{"formula": "ZrCu2Ga", "sg": "Fm-3m, #225", "xc": "DFT (r2SCAN)", "computed Eg [eV]": 0.00}
{"formula": "Cd2Si2P3Sb", "sg": "C2", "xc": "GW (G0W0@HSE06)", "computed Eg [eV]": 1.55}
{"formula": "ScNbIn", "sg": "I4mm", "xc": "DFT (PBEsol)", "min. optical phonon freq. at Γ (imag. as negative) [cm^-1]": 159.7}
{"formula": "CdMg3Te4", "sg": "Pmm2", "xc": "revTPSS", "volume [Å^3/atom]": 34.3}
{"formula": "SnHf2SiO8", "sg": "Immm, #71", "xc": "TM", "formation energy from the elements [eV per atom]": -2.88}
{"formula": "In2TeSe", "sg": "Cm", "case": "+3% uniaxial strain along [010]", "xc": "rVV10", "remark": "doubtful: it relaxed to a cell whose proportions differ from the given one's by over 8%", "energy difference ΔE with respect to the unstrained lattice [meV per atom]": 3.302, "uniaxial normal stress (compression negative) [GPa]": 1.138}
{"formula": "Li2CdCl2Br2", "sg": "Cmmm, #65", "xc": "PBEsol+D3(BJ)", "remark": "without LO-TO splitting", "highest-frequency Γ mode without LO–TO splitting [cm^-1]": 334}
{"formula": "MgAg2SnS4", "sg": "P-42m", "xc": "mBEEF", "formation energy from the elements [eV per atom]": -0.63}
{"formula": "Pt3Se4Te2", "sg": "P3m1", "case": "+1.6% uniaxial strain along [11-20]", "xc": "r2SCAN+D3(BJ)", "DOS within ~0.2 eV of EF [states/eV per atom]": 0.294, "energy difference ΔE with respect to the unstrained lattice [meV per atom]": 2.151, "uniaxial normal stress (compression negative) [GPa]": 1.958}
{"formula": "YLu3O8", "sg": "Cm, #8", "xc": "DFT (PBEsol)", "remark": "doubtful", "orientationally averaged effective hole mass (harmonic average) [m0]": 1.966}
{"formula": "Mg2TeSe", "sg": "P4/mmm, #123", "xc": "DFT (PBEsol)", "volume [Å^3/atom]": 23.1}
{"formula": "Pd3Mg", "sg": "R-3m", "xc": "r2SCAN+SOC", "DOS within ~0.4 eV of EF [states/eV per atom]": 0.779}